[PW6B95-D3(BJ)//ωB97X-D3(BJ)] the gas-phase protolysis Ti(CH3)2Cp2 + N2H4 → Ti(NH2NH)(CH3)2Cp + CpH (remark: the same calculation in ωB97M-V missed its lab check on activation energies): enthalpy barrier at 298 K with respect to the free reactants on the singlet potential energy surface = 99.0 kJ mol⁻¹
[HSE06 on r²SCAN geometries] non-crystalline In-Ga oxide of metal composition In:Ga = 1:1, In atom (bonded to 5 O; 3.86 Å from the defect) at interstitial H (charge -1; as H on metal; nearest metals Ga at 1.7 Å, In at 1.8 Å, Ga at 2.7 Å, In at 3.1 Å and Ga at 3.3 Å) (remark: such values missed their lab check, which had only other elements; a learned potential made the glass; usually not the lowest form at this charge; includes a lasting rearrangement of the glass): indium-115 quadrupolar coupling C_Q = 342 MHz
[LAK ΔSCF on r²SCAN geometries] amorphous In2O3 (a-In2O3), In atom (with a share of the trapped electrons; neighbours O at 2.07, 2.11, 2.26 and 2.28 Å; nearest metal In at 3.14 Å; 1.95 Å from the defect) at an O vacancy (charge 0; the missing O was bonded to 4 In; nearest metals In at 2.0 Å, In at 2.2 Å, In at 2.5 Å, In at 2.5 Å and In at 3.4 Å) (remark: not checked against measurements; a learned potential made the glass; it may ionize in a larger cell): ΔE_B(In 3d) with respect to the pristine-film In average = -0.71 eV
[r²SCAN-D4//ωB97X-D3(BJ)] the gas-phase dissociative ionization e⁻ + W(CO)5(py) → W(CO)4(py) + CO⁺ + 2 e⁻, py: pyridine (remark: not checked against measurements): thermochemical reaction threshold ΔE(0 K) = 15.79 eV
[HSE06 on r²SCAN+rVV10 geometries] a parallel bilayer of MgCl2 on ZrS2 in AbC BcA stacking, sites lettered from the bottom, anions in capitals, strained to a common lattice (remark: not checked against measurements): VB edge position at Γ relative to E_vac on the upper side = -7.025 eV, layer-resolved VBM weight (layer 1, numbered bottom to top) = 100 %, layer-resolved VBM weight (layer 2, numbered bottom to top) = 0.00 %, conduction band minimum at M relative to the top vacuum level = -5.087 eV, layer-projected weight of the conduction band minimum (CBM) on layer 1 from the bottom = 100 %, layer-projected weight of the conduction band minimum (CBM) on layer 2 from the bottom = 0.00 %
[HSE06] zinc-blende GaAs [F-43m], As on Ga's site next to O on As's site, charge 0, spin 1/2, about C3v symmetry, nucleus: As with 3 Ga at 2.45 to 2.48 Å and 1 As at 2.49 Å, 2.49 Å from the atom with the most spin, mean of 3 alike (remark: this charge is never the stable one; the cell is far too small for this state; the isotropic part lacks core polarization; in a test radical the isotropic part was over 25% off the all-electron value): ⁷⁵As hyperfine principal component A_1 (ordered by increasing magnitude) = 116 MHz, principal HFCC A(⁷⁵As), intermediate in magnitude = 117 MHz, arsenic-75 hyperfine tensor eigenvalue with the largest absolute value = 138 MHz
[HSE06] single oxygen vacancy with an added NH unit near the amorphous SiO2/amorphous InGaZnO4 heterointerface, 2.2 Å deep in a-InGaZnO4, measured from interface 1 (remark: one site in one model; shallow levels aren't counted; the passivant doesn't stay bonded at the defect; a nearby site is lower; a lower state of another sort isn't counted; includes a wider rearrangement of the stack; a more oxidized form may be more stable): energetically favored charge state with the Fermi level at the top of the valence band of amorphous InGaZnO4 = 6 e, stable charge state with the Fermi level at the conduction band minimum of a-InGaZnO4 = 0.00 e
[r²SCAN] amorphous In-Ga-Zn oxide (In:Ga:Zn = 5:1:3), Zn atom (bonded to 4 O; 2.18 Å from the defect) at an O vacancy (charge +2; the missing O was bonded to 3 In and 1 Zn; nearest metals Zn at 2.2 Å, In at 2.4 Å, In at 2.5 Å, In at 2.6 Å and In at 3.0 Å) (remark: such values missed their lab check; a learned potential made the glass): electric quadrupole interaction constant C_Q(⁶⁷Zn) = 44.4 MHz, η_Q = 0.07
[HSE06] cubic ordered Ga0.25Al0.75P [P-43m, cubic], palladium at the gallium position, ordered alloy (remark: less sure for a partly filled d or f shell): (+1/0) CTL above the VBM = 0.39 eV, (+1/0) CTL below the CBM = 1.91 eV, (0/-1) CTL above the VBM = 1.03 eV, (0/-1) CTL below the CBM = 1.28 eV, (-1/-2) CTL above the VBM = 1.83 eV, (-1/-2) CTL below the CBM = 0.48 eV
[HSE06 on r²SCAN geometries] heavily manganese-doped β-Ga2O3 (C2/m) with dopants occupying 8.33% of the gallium sites (3.2×10²¹ atoms/cm³), neutral impurity under periodic boundary conditions, site surrounded by 6 O, site-symmetry group m (C_s), cell held at the undoped r2SCAN lattice, without spin-orbit coupling (remark: not checked against measurements; another form is close in energy, and other methods may prefer it): mag. moment/dopant = 4 Bohr magnetons, spin magnetic moment at the Mn site = 3.76 Bohr magnetons, contribution of Mn's neighbours to the magnetic moment = 0.08 Bohr magnetons
[r²SCAN-D4//ωB97X-D3(BJ)] the reactant complex of the gas-phase ligand exchange NiHCl + AlH3 → NiH2 + AlH2Cl, triplet (remark: not checked against measurements): 298 K enthalpy referenced to the isolated reactants = -184.9 kJ mol⁻¹
[HISS] monoclinic HfO2 [P21/c], Sc on Hf's site next to a vacancy of O, on the O site with 4 Hf neighbours at a mean 2.20 Å, net spin 1 μB at charge 0 and 0 μB at charge -1, in a metastable form at charge 0 (remark: this method missed its lab check): (0/-1) CTL above the VBM = 4.65 eV, (0/-1) CTL below the CBM = 1.92 eV
[r²SCAN+rVV10] Ti(0001)-supported Pd2 cluster, most stable structure located, not reacted with the substrate (remark: this method missed its lab check; the slab's magnetism may be an artefact): binding energy per atom relative to isolated adatoms (positive = bound) = 0.12 eV, single-atom removal energy, referenced to an isolated adatom on the surface = 0.24 eV, E_bind per atom, free-atom reference (positive = stable) = 5.11 eV
[r²SCAN] non-crystalline In-Ga oxide of metal composition In:Ga = 1:5, Ga atom (bonded to 4 O; 2.32 Å from the defect) at interstitial H (charge +1; as a hydroxyl; nearest metals Ga at 2.3 Å, Ga at 2.5 Å, In at 2.8 Å, Ga at 2.8 Å and In at 3.3 Å) (remark: not checked against measurements; a learned potential made the glass; includes a lasting rearrangement of the glass; without the cell's charged background, about 0.2 eV higher per unit of positive charge; with the core hole its sign may differ): initial-state Ga 1s core-level shift (CLS) from the mean Ga binding energy in the defect-free film = 0.26 eV, initial-state ΔBE(Ga 1s) vs. the same atom without the defect = -0.01 eV
[r²SCAN on HSE06 geometries] zinc blende indium monophosphide, gallium at the phosphorus position, charge 0, spin 1, about C3v symmetry, nucleus: In with 4 P at 2.55 to 2.56 Å, 6.55 Å from the atom with the most spin, mean of 3 alike (remark: the ground state is unsure): Voronoi spin population of the atom = 0.007 electrons
[r²SCAN] wurtzite-type GaN with lithium substituted on 8.33% and zirconium on 16.7% of the cation sites, zero pressure, one Ga36Zr8Li4N48 SQS, single-domain state (remark: not checked against measurements): 33 component of the piezoelectric stress tensor e = 1.64 C/m2, 31 component of the piezoelectric stress tensor e = -0.40 C/m2, 15 component of the piezoelectric stress tensor e = -0.28 C/m2, piezoelectric stress constant e31,f of a clamped thin film = -1.07 C/m2